DFT results

formula  system  theory  remark  result
isolated neutral Zr–Zr atom pair  zero of energy at infinitely separated atoms, lowest electronic state obtained  scalar-relativistic Hartree-Fock  not checked against measurements  interaction energy (0.3 Å apart) 9841.3 eV; interaction energy (0.4 Å apart) 4681.2 eV; interaction energy (0.45 Å apart) 3355.4 eV; interaction energy (0.5 Å apart) 2393.5 eV; interaction energy (0.6 Å apart) 1319.4 eV; interaction energy (0.7 Å apart) 794.0 eV
an isolated pair of neutral He and Y atoms  lowest electronic state found, relative to the separate atoms  scalar-relativistic r2SCAN  not checked against measurements  interaction energy (0.3 Å apart) 705.7 eV; interaction energy (0.35 Å apart) 510.6 eV; interaction energy (0.4 Å apart) 377.1 eV; interaction energy (0.45 Å apart) 281.3 eV; interaction energy (0.5 Å apart) 211.8 eV; interaction energy (0.6 Å apart) 124.5 eV
pair of neutral Ar and Pd atoms in vacuum  zero of energy at infinitely separated atoms, lowest electronic state obtained  scalar-relativistic CCSD(T)  not checked against measurements  interaction energy (0.3 Å apart) 5844.9 eV; interaction energy (0.35 Å apart) 4019.9 eV; interaction energy (0.4 Å apart) 2797.4 eV; interaction energy (0.45 Å apart) 2011.9 eV; interaction energy (0.5 Å apart) 1486.6 eV; interaction energy (0.6 Å apart) 863.5 eV
pair of neutral Cd and Ta atoms in vacuum  zero of energy at infinitely separated atoms, lowest electronic state obtained  scalar-relativistic LDA  not checked against measurements; lacks spin-orbit coupling, which matters here  interaction energy (1.1 Å apart) 160.9 eV; interaction energy (1.2 Å apart) 103.7 eV; interaction energy (1.3 Å apart) 67.59 eV; interaction energy (1.4 Å apart) 44.33 eV; interaction energy (1.5 Å apart) 29.20 eV; interaction energy (1.6 Å apart) 19.28 eV
an isolated pair of neutral Ne and P atoms  lowest electronic state found, relative to the separate atoms  scalar-relativistic PBE0  not checked against measurements  interaction energy (0.1 Å apart) 11156.4 eV; interaction energy (0.125 Å apart) 7834.9 eV; interaction energy (0.15 Å apart) 5789.7 eV; interaction energy (0.2 Å apart) 3444.8 eV; interaction energy (0.25 Å apart) 2177.9 eV; interaction energy (0.3 Å apart) 1441.1 eV
pair of neutral B and Ag atoms in vacuum  zero of energy at infinitely separated atoms, lowest electronic state obtained  scalar-relativistic Hartree-Fock  not checked against measurements  interaction energy (0.125 Å apart) 10716.2 eV; interaction energy (0.15 Å apart) 7782.5 eV; interaction energy (0.2 Å apart) 4611.9 eV; interaction energy (0.25 Å apart) 2929.8 eV; interaction energy (0.3 Å apart) 1925.4 eV; interaction energy (0.35 Å apart) 1310.4 eV
pair of neutral Al and Br atoms in vacuum  zero of energy at infinitely separated atoms, lowest electronic state obtained  scalar-relativistic CCSD(T)  not checked against measurements  interaction energy (0.2 Å apart) 8663.5 eV; interaction energy (0.25 Å apart) 5421.2 eV; interaction energy (0.3 Å apart) 3535.5 eV; interaction energy (0.35 Å apart) 2399.4 eV; interaction energy (0.4 Å apart) 1697.2 eV; interaction energy (0.45 Å apart) 1246.1 eV
pair of neutral Ta and Re atoms in vacuum  zero of energy at infinitely separated atoms, lowest electronic state obtained  scalar-relativistic r2SCAN  not checked against measurements; lacks spin-orbit coupling, which matters here  interaction energy (1.1 Å apart) 155.2 eV; interaction energy (1.2 Å apart) 91.16 eV; interaction energy (1.3 Å apart) 52.18 eV; interaction energy (1.4 Å apart) 28.30 eV; interaction energy (1.5 Å apart) 13.80 eV; interaction energy (1.6 Å apart) 5.155 eV
pair of neutral F and Ca atoms in vacuum  zero of energy at infinitely separated atoms, lowest electronic state obtained  scalar-relativistic LDA  not checked against measurements  interaction energy (0.4 Å apart) 835.9 eV; interaction energy (0.45 Å apart) 626.3 eV; interaction energy (0.5 Å apart) 466.6 eV; interaction energy (0.6 Å apart) 254.4 eV; interaction energy (0.7 Å apart) 140.5 eV; interaction energy (0.8 Å apart) 80.11 eV
pair of neutral Na and Pt atoms in vacuum  zero of energy at infinitely separated atoms, lowest electronic state obtained  scalar-relativistic LDA  not checked against measurements; lacks spin-orbit coupling, which matters here  interaction energy (1.5 Å apart) 8.076 eV; interaction energy (1.6 Å apart) 4.427 eV; interaction energy (1.8 Å apart) 0.564 eV; interaction energy (2 Å apart) -1.366 eV; interaction energy (2.2 Å apart) -2.441 eV
pair of neutral Mn and Nb atoms in vacuum  zero of energy at infinitely separated atoms, lowest electronic state obtained  scalar-relativistic r2SCAN  not checked against measurements  interaction energy (1.2 Å apart) 29.20 eV; interaction energy (1.3 Å apart) 14.88 eV; interaction energy (1.4 Å apart) 6.560 eV; interaction energy (1.5 Å apart) 2.009 eV; interaction energy (1.6 Å apart) -0.257 eV; interaction energy (1.8 Å apart) -1.825 eV
pair of neutral Na and Mg atoms in vacuum  zero of energy at infinitely separated atoms, lowest electronic state obtained  scalar-relativistic ωB97M-V  not checked against measurements  interaction energy (2.4 Å apart) 0.725 eV; interaction energy (2.6 Å apart) 0.363 eV; interaction energy (2.8 Å apart) 0.152 eV; interaction energy (3 Å apart) 0.036 eV
pair of neutral Pd and Bi atoms in vacuum  zero of energy at infinitely separated atoms, lowest electronic state obtained  scalar-relativistic ωB97M-V  not checked against measurements; lacks spin-orbit coupling, which matters here  interaction energy (2 Å apart) 2.156 eV; interaction energy (2.2 Å apart) -0.224 eV; interaction energy (2.4 Å apart) -1.068 eV
an isolated pair of neutral Ne and In atoms  lowest electronic state found, relative to the separate atoms  scalar-relativistic CCSD(T)  not checked against measurements  interaction energy (3 Å apart) 0.037 eV
pair of neutral Al and Tc atoms in vacuum  zero of energy at infinitely separated atoms, lowest electronic state obtained  scalar-relativistic CCSD(T)  not checked against measurements  interaction energy (1.2 Å apart) 40.43 eV; interaction energy (1.3 Å apart) 25.88 eV; interaction energy (1.4 Å apart) 16.45 eV; interaction energy (1.6 Å apart) 5.873 eV; interaction energy (1.8 Å apart) 1.306 eV; interaction energy (2 Å apart) -0.662 eV
isolated neutral Co–Co atom pair  zero of energy at infinitely separated atoms, lowest electronic state obtained  scalar-relativistic MP2  not checked against measurements; far from CCSD(T), as second order isn't enough  interaction energy (1.8 Å apart) -2.788 eV
pair of neutral Pd and Sb atoms in vacuum  zero of energy at infinitely separated atoms, lowest electronic state obtained  scalar-relativistic r2SCAN  not checked against measurements  interaction energy (1.4 Å apart) 43.68 eV; interaction energy (1.5 Å apart) 27.02 eV; interaction energy (1.6 Å apart) 16.27 eV; interaction energy (1.8 Å apart) 4.654 eV; interaction energy (2 Å apart) -0.025 eV; interaction energy (2.2 Å apart) -1.635 eV
pair of neutral Br and Pd atoms in vacuum  zero of energy at infinitely separated atoms, lowest electronic state obtained  scalar-relativistic CCSD(T)  not checked against measurements  interaction energy (0.45 Å apart) 3317.6 eV; interaction energy (0.6 Å apart) 1297.0 eV; interaction energy (0.7 Å apart) 773.0 eV; interaction energy (0.8 Å apart) 477.3 eV; interaction energy (0.9 Å apart) 294.5 eV; interaction energy (1 Å apart) 180.1 eV
an isolated pair of neutral As and Tc atoms  lowest electronic state found, relative to the separate atoms  scalar-relativistic LDA  not checked against measurements  interaction energy (0.3 Å apart) 8890.6 eV; interaction energy (0.35 Å apart) 5941.8 eV; interaction energy (0.4 Å apart) 4125.1 eV; interaction energy (0.45 Å apart) 2985.0 eV; interaction energy (0.5 Å apart) 2162.5 eV; interaction energy (0.6 Å apart) 1136.9 eV
pair of neutral H and Cr atoms in vacuum  zero of energy at infinitely separated atoms, lowest electronic state obtained  scalar-relativistic Hartree-Fock  not checked against measurements  interaction energy (0.25 Å apart) 389.5 eV; interaction energy (0.3 Å apart) 262.6 eV; interaction energy (0.35 Å apart) 181.1 eV; interaction energy (0.4 Å apart) 127.5 eV; interaction energy (0.45 Å apart) 91.66 eV; interaction energy (0.5 Å apart) 67.28 eV
pair of neutral Zr and Xe atoms in vacuum  zero of energy at infinitely separated atoms, lowest electronic state obtained  scalar-relativistic PBE0  not checked against measurements  interaction energy (1.4 Å apart) 64.86 eV; interaction energy (1.5 Å apart) 45.24 eV; interaction energy (1.6 Å apart) 31.68 eV; interaction energy (1.8 Å apart) 15.61 eV; interaction energy (2 Å apart) 7.534 eV; interaction energy (2.2 Å apart) 3.545 eV
pair of neutral Ca and Ag atoms in vacuum  zero of energy at infinitely separated atoms, lowest electronic state obtained  scalar-relativistic LDA  not checked against measurements  interaction energy (1.2 Å apart) 51.48 eV; interaction energy (1.3 Å apart) 33.35 eV; interaction energy (1.4 Å apart) 21.50 eV; interaction energy (1.5 Å apart) 13.71 eV; interaction energy (1.6 Å apart) 8.508 eV; interaction energy (1.8 Å apart) 2.794 eV
pair of neutral H and Y atoms in vacuum  zero of energy at infinitely separated atoms, lowest electronic state obtained  scalar-relativistic LDA  not checked against measurements  interaction energy (0.6 Å apart) 64.50 eV; interaction energy (0.7 Å apart) 38.76 eV; interaction energy (0.8 Å apart) 23.69 eV; interaction energy (0.9 Å apart) 14.49 eV; interaction energy (1 Å apart) 8.600 eV; interaction energy (1.1 Å apart) 4.675 eV
pair of neutral Zn and W atoms in vacuum  zero of energy at infinitely separated atoms, lowest electronic state obtained  scalar-relativistic MP2  not checked against measurements; lacks spin-orbit coupling, which matters here  interaction energy (1.8 Å apart) 4.951 eV; interaction energy (2 Å apart) 1.563 eV; interaction energy (2.2 Å apart) 0.068 eV; interaction energy (2.4 Å apart) -0.482 eV
an isolated pair of neutral N and Lu atoms  lowest electronic state found, relative to the separate atoms  scalar-relativistic CCSD(T)  not checked against measurements  interaction energy (0.2 Å apart) 7930.7 eV; interaction energy (0.25 Å apart) 4817.7 eV; interaction energy (0.35 Å apart) 2104.1 eV; interaction energy (0.4 Å apart) 1447.2 eV; interaction energy (0.45 Å apart) 1022.1 eV; interaction energy (0.5 Å apart) 740.6 eV
an isolated pair of neutral Co and Br atoms  lowest electronic state found, relative to the separate atoms  scalar-relativistic Hartree-Fock  not checked against measurements  interaction energy (2 Å apart) -1.064 eV
pair of neutral He and Ne atoms in vacuum  zero of energy at infinitely separated atoms, lowest electronic state obtained  scalar-relativistic Hartree-Fock  the same calculation in r2SCAN missed its lab check on noble gases' repulsion below 80 eV  interaction energy (2 Å apart) 0.146 eV; interaction energy (2.2 Å apart) 0.060 eV; interaction energy (2.4 Å apart) 0.024 eV
pair of neutral S and Nb atoms in vacuum  zero of energy at infinitely separated atoms, lowest electronic state obtained  scalar-relativistic CCSD(T)  not checked against measurements  interaction energy (0.6 Å apart) 703.8 eV; interaction energy (0.7 Å apart) 436.7 eV; interaction energy (0.8 Å apart) 280.2 eV; interaction energy (0.9 Å apart) 179.6 eV; interaction energy (1 Å apart) 113.8 eV; interaction energy (1.1 Å apart) 71.95 eV
pair of neutral Co and Cd atoms in vacuum  zero of energy at infinitely separated atoms, lowest electronic state obtained  scalar-relativistic PBE0  not checked against measurements  interaction energy (2.2 Å apart) 0.282 eV; interaction energy (2.4 Å apart) -0.183 eV
pair of neutral Ne and Ge atoms in vacuum  zero of energy at infinitely separated atoms, lowest electronic state obtained  scalar-relativistic MP2  not checked against measurements  interaction energy (0.45 Å apart) 876.9 eV; interaction energy (0.5 Å apart) 645.6 eV; interaction energy (0.6 Å apart) 373.7 eV; interaction energy (0.8 Å apart) 138.2 eV; interaction energy (0.9 Å apart) 82.33 eV; interaction energy (1 Å apart) 49.33 eV
pair of neutral Ca and Sb atoms in vacuum  zero of energy at infinitely separated atoms, lowest electronic state obtained  scalar-relativistic Hartree-Fock  not checked against measurements  interaction energy (1.2 Å apart) 86.07 eV; interaction energy (1.3 Å apart) 60.10 eV; interaction energy (1.4 Å apart) 41.91 eV; interaction energy (1.5 Å apart) 29.57 eV; interaction energy (1.6 Å apart) 21.18 eV; interaction energy (1.8 Å apart) 11.37 eV
pair of neutral Co and Kr atoms in vacuum  zero of energy at infinitely separated atoms, lowest electronic state obtained  scalar-relativistic CCSD(T)  not checked against measurements; less sure, as one determinant describes the pair poorly  interaction energy (1.5 Å apart) 12.56 eV; interaction energy (1.8 Å apart) 3.900 eV; interaction energy (2.2 Å apart) 1.151 eV